{"compound": "Sc3Hf3MnTeSe", "space_group": "P-6", "system": "spins ferromagnetic", "method": "HSE06 hybrid DFT", "electronic density of states near the Fermi level (within about 0.4 eV) [states/eV per atom]": 0.509, "spin polarization P close to the Fermi level [%]": -4.75, "maximum spin magnetic moment on a single atom [μ_B]": 2.900}
{"compound": "rhombohedral Pt4ZnO8", "space_group": "R-3m", "system": "on the lattice of Ni4ZnO8", "method": "r2SCAN meta-GGA", "electronic density of states near the Fermi level (within about 0.4 eV) [states/eV per atom]": 0.484}
{"compound": "rhombohedral Ba2Ir3Pt", "space_group": "R-3m", "method": "v2-sregTM", "electronic density of states near the Fermi level (within about 0.4 eV) [states/eV per atom]": 0.790}
{"compound": "orthorhombic tungsten disilicide (WSi2)", "space_group": "Pnma", "system": "+1.6% biaxial strain in the (001) plane", "method": "DFT-LDA", "electronic density of states near the Fermi level (within about 0.4 eV) [states/eV per atom]": 0.103, "total energy per atom referenced to zero strain [meV per atom]": 9.785, "average in-plane normal stress (+ tensile, − compressive) [GPa]": 6.893}
{"compound": "rhombohedral Ti6AgSe8", "space_group": "R-3", "method": "r2SCAN meta-GGA", "electronic density of states near the Fermi level (within about 0.4 eV) [states/eV per atom]": 0.811, "VRH shear modulus G [GPa]": 9.11, "Hill-averaged Young's modulus [GPa]": 25.89, "elastic stiffness constant C11 [GPa]": 66.05, "elastic stiffness constant C12 [GPa]": 38.80, "elastic stiffness constant C13 [GPa]": 48.39}
{"compound": "monoclinic Y5Ge2O12", "space_group": "C2/m", "system": "-2.4% uniaxial strain along [100]", "method": "r2SCAN meta-GGA", "electronic density of states near the Fermi level (within about 0.4 eV) [states/eV per atom]": 0.669, "total energy per atom referenced to zero strain [meV per atom]": 5.167, "uniaxial stress σ (positive in tension) [GPa]": -5.194}
{"compound": "orthorhombic Nb4ZrB6", "space_group": "Cmmm", "method": "MS0", "electronic density of states near the Fermi level (within about 0.4 eV) [states/eV per atom]": 0.205}
{"compound": "tetragonal Mn3Fe7Ni2Pd2", "space_group": "P4mm", "method": "GGA-PBEsol", "remark": "doubtful", "electronic density of states near the Fermi level (within about 0.4 eV) [states/eV per atom]": 1.041, "spin polarization P close to the Fermi level [%]": -6.81}
{"compound": "tetragonal VWMoPd", "space_group": "I4mm", "method": "SOGGA", "electronic density of states near the Fermi level (within about 0.4 eV) [states/eV per atom]": 0.709}
{"compound": "monoclinic PdPtBi2O8", "space_group": "P2/m", "system": "-0.5% biaxial strain in the (100) plane", "method": "r2SCAN meta-GGA", "remark": "doubtful: the cells may differ in a second way, such as a distortion that only some of them made, so their differences needn't come from the stated change", "electronic density of states near the Fermi level (within about 0.4 eV) [states/eV per atom]": 0.316}
{"compound": "hexagonal Ta3Nb5N8", "space_group": "P-6m2", "system": "P-6m2 order with 19% unlike pairs", "method": "DFT-LDA", "electronic density of states near the Fermi level (within about 0.4 eV) [states/eV per atom]": 0.137}
{"compound": "tetragonal Hf2CoIn", "space_group": "P4/mmm", "system": "spins alternating (001) planes", "method": "r2SCAN-L", "electronic density of states near the Fermi level (within about 0.4 eV) [states/eV per atom]": 0.768, "maximum spin magnetic moment on a single atom [μ_B]": 0.968}
{"compound": "Cr2NbVO8", "space_group": "Pmmm", "system": "on the lattice of Ti2NbVO8", "method": "BLYP", "electronic density of states near the Fermi level (within about 0.4 eV) [states/eV per atom]": 0.394, "spin polarization P close to the Fermi level [%]": 91.44, "maximum spin magnetic moment on a single atom [μ_B]": 2.612}
{"compound": "tetragonal LaCu4Sn2", "space_group": "I4/mcm", "system": "on the lattice of SrCu4Sn2", "method": "GGA-PBEsol", "electronic density of states near the Fermi level (within about 0.4 eV) [states/eV per atom]": 0.299}
{"compound": "monoclinic MgSn2HgSe4", "space_group": "P2/m", "method": "HSE06 hybrid DFT", "electronic density of states near the Fermi level (within about 0.4 eV) [states/eV per atom]": 0.160}
{"compound": "m-Nb12O29", "system": "+0.8% biaxial strain in the (100) plane", "method": "GGA-PBEsol", "electronic density of states near the Fermi level (within about 0.4 eV) [states/eV per atom]": 0.177, "total energy per atom referenced to zero strain [meV per atom]": 1.519, "average in-plane normal stress (+ tensile, − compressive) [GPa]": 2.192}
{"compound": "tetragonal YbFe2Ge2", "space_group": "I4/mmm", "system": "spins ferromagnetic", "method": "GGA-PBEsol", "electronic density of states near the Fermi level (within about 0.4 eV) [states/eV per atom]": 2.748, "spin polarization P close to the Fermi level [%]": -20.02, "maximum spin magnetic moment on a single atom [μ_B]": 1.157}
{"compound": "trigonal Ga5AlN3P3", "space_group": "P3m1", "system": "on the lattice of Ga5AlN3As3", "method": "r2SCAN meta-GGA", "electronic density of states near the Fermi level (within about 0.4 eV) [states/eV per atom]": 0.064}
{"compound": "trigonal HfV8Mo2W", "space_group": "P3m1", "system": "at 2.5 GPa", "method": "GGA-PBEsol", "electronic density of states near the Fermi level (within about 0.4 eV) [states/eV per atom]": 0.781}
{"compound": "orthorhombic La6Zn4CdSi", "space_group": "Cmmm", "method": "GGA-PBEsol", "electronic density of states near the Fermi level (within about 0.4 eV) [states/eV per atom]": 0.878, "VRH shear modulus G [GPa]": 23.75, "Hill-averaged Young's modulus [GPa]": 62.16, "Voigt-Reuss-Hill Poisson ratio ν_VRH": 0.308, "vL (polycrystal) [km/s]": 3.582, "transverse acoustic velocity vT in polycrystalline form [km/s]": 1.886}
{"compound": "tetragonal Ti8AgPdZn2", "space_group": "I4/mmm", "system": "+0.5% uniaxial strain along [001]", "method": "HISS", "electronic density of states near the Fermi level (within about 0.4 eV) [states/eV per atom]": 0.386}
{"compound": "MnAlGe", "space_group": "Pmmn", "system": "spins parallel", "method": "SOGGA", "electronic density of states near the Fermi level (within about 0.4 eV) [states/eV per atom]": 0.576, "spin polarization P close to the Fermi level [%]": -38.61, "maximum spin magnetic moment on a single atom [μ_B]": 1.777, "experimental value": "MnAlGe (Cu2Sb type, P4/nmm): ordered moment = 1.7 μB (for Mn, M(I) site)"}
{"compound": "trigonal NbMo3Se5Te3", "space_group": "P3m1", "method": "DFT-LDA", "electronic density of states near the Fermi level (within about 0.4 eV) [states/eV per atom]": 0.268, "maximum spin magnetic moment on a single atom [μ_B]": 0.000}
{"compound": "trigonal La6TiNbBi10", "space_group": "P-31m", "method": "TM", "electronic density of states near the Fermi level (within about 0.4 eV) [states/eV per atom]": 0.580}
{"compound": "Fe3PtPdNi7", "space_group": "Pmm2", "method": "r2SCAN meta-GGA", "electronic density of states near the Fermi level (within about 0.4 eV) [states/eV per atom]": 0.633, "spin polarization P close to the Fermi level [%]": -57.40, "maximum spin magnetic moment on a single atom [μ_B]": 3.344}
{"compound": "TaSn3SSe7", "space_group": "P3m1", "method": "SCAN", "electronic density of states near the Fermi level (within about 0.4 eV) [states/eV per atom]": 0.206}
{"compound": "Au5CoCu4Bi2", "space_group": "Cm", "system": "on the lattice of Ni5CoCu4Bi2", "method": "DFT-LDA", "electronic density of states near the Fermi level (within about 0.4 eV) [states/eV per atom]": 0.510, "spin polarization P close to the Fermi level [%]": -29.04, "maximum spin magnetic moment on a single atom [μ_B]": 0.676}
{"compound": "cubic La2SbSe", "space_group": "Fd-3m", "system": "+1.2% biaxial strain in the (001) plane", "method": "GGA-PBEsol", "electronic density of states near the Fermi level (within about 0.4 eV) [states/eV per atom]": 0.461, "total energy per atom referenced to zero strain [meV per atom]": 4.529, "average in-plane normal stress (+ tensile, − compressive) [GPa]": 1.962}
{"compound": "orthorhombic Ti2CrIr2CuGa2", "space_group": "Fmm2", "method": "BEEF-vdW", "electronic density of states near the Fermi level (within about 0.4 eV) [states/eV per atom]": 0.623, "spin polarization P close to the Fermi level [%]": -42.72, "maximum spin magnetic moment on a single atom [μ_B]": 1.255}
{"compound": "tetragonal Pd2AgCu3", "space_group": "I4/mmm", "system": "I4/mmm order with 67% unlike pairs", "method": "vdW-DF", "electronic density of states near the Fermi level (within about 0.4 eV) [states/eV per atom]": 0.264}
{"compound": "La2Y3PdPt", "space_group": "P-1", "method": "vdW-DF-cx", "electronic density of states near the Fermi level (within about 0.4 eV) [states/eV per atom]": 1.192}
{"compound": "tetragonal Zr4GaB", "space_group": "P4/mcc", "system": "on the lattice of Ta4GaB", "method": "DFT-LDA", "remark": "doubtful: the average over energy may be far from the value at the Fermi level itself, and can even change the other way", "electronic density of states near the Fermi level (within about 0.4 eV) [states/eV per atom]": 0.856}